| Compound | Symmetry | Theory | Net moment [μB/atom] |
|---|---|---|---|
| tetragonal Ca₂Pd₇Al | P4/mmm | r2SCAN | 0.00 |